First-principles data

When CoIr(001) surface in I41/amd (thickness t = 7.4 Å) is calculated with HISS, the near-Fermi-level density of states (DOS, window half-width ≈ 0.2 eV) is 0.514 states/eV per atom, the spin polarization near E_F is 6.19 % and the largest local spin magnetic moment μ_spin is 2.256 μ_B.

We ran DFT-PBEsol on InZnY2(110) surface in P4/mmm (thickness t = 10.1 Å) and found that its near-Fermi-level density of states (DOS, window half-width ≈ 0.2 eV) is 0.997 states/eV per atom.

When AlNi2Mg(110) surface in Fm-3m (thickness t = 6.2 Å) is calculated with DFT-HSE06, the near-Fermi-level density of states (DOS, window half-width ≈ 0.2 eV) is 0.433 states/eV per atom.

We ran DFT-HSE06 on UIr3 in Pm-3m and found that its near-Fermi-level density of states (DOS, window half-width ≈ 0.2 eV) is 0.702 states/eV per atom and its Fermi-surface average of v_F is 3.583 10⁵ m/s.

We ran DFT-r2SCAN on the (100) surface of FePtPdNi in I-4m2 (5.7 Å film) and found that its near-Fermi-level density of states (DOS, window half-width ≈ 0.2 eV) is 0.873 states/eV per atom and its largest local spin magnetic moment μ_spin is 3.443 μ_B.

We ran DFT-HSE06 on a (100)-oriented slab of Zn4PdPt (slab thickness of about 8 Å, indexed in the ordered cell, Zn atoms nearest the surface replaced with Mg) and found that its near-Fermi-level density of states (DOS, window half-width ≈ 0.2 eV) is 0.256 states/eV per atom.

We ran DFT-PBEsol on Nb2C(10-10) surface in P-3m1 (thickness t = 10.8 Å) and found that its near-Fermi-level density of states (DOS, window half-width ≈ 0.2 eV) is 0.702 states/eV per atom.

When a (110)-oriented slab of CuPdSr2As4 (thickness: approx. 8 Å, indexing: ordered cell) is calculated with DFT-HSE06, the near-Fermi-level density of states (DOS, window half-width ≈ 0.2 eV) is 0.335 states/eV per atom.

We ran TM on the (010) surface of Hf2NbAl in Cmcm (14.8 Å film) and found that its near-Fermi-level density of states (DOS, window half-width ≈ 0.2 eV) is 1.100 states/eV per atom.

When BiZr2O2(101) surface in I4/mmm (thickness t = 10.6 Å) is calculated with DFT (LDA), the near-Fermi-level density of states (DOS, window half-width ≈ 0.2 eV) is 0.418 states/eV per atom.

We ran r²SCAN+SOC on the (110) surface of Rh4PtGa5 in P4/mmm (8.3 Å film) and found that its near-Fermi-level density of states (DOS, window half-width ≈ 0.2 eV) is 0.433 states/eV per atom.

When the (101) surface of Hf5TiRh4 in P4/mmm (9.6 Å film) is calculated with DFT-r2SCAN, the near-Fermi-level density of states (DOS, window half-width ≈ 0.2 eV) is 0.871 states/eV per atom.